DFT results

A (110) slab of CsAgO (I4/mmm) (2 Cs termination above AgO₂) was studied in r2SCAN+rVV10, where its tensile surface stress averaged over directions equals 0.6 N/m. A (100) slab of Sc₄Mg₃Ni (P4/mmm) (half a layer of Sc termination above Mg₃Ni) was studied in r2SCAN, where its tensile surface stress averaged over directions equals 0.6 N/m. A (201) slab of HfTi₃N₄ (Cmmm) (HfTi₃N₄ termination above HfTi₃N₄) was studied in r2SCAN, where its tensile surface stress averaged over directions equals 4.4 N/m. Within r2SCAN+rVV10, a (001) slab of TeSeO (P2₁/m) (Se termination above Te) is found to have a tensile surface stress averaged over directions of 0.4 N/m.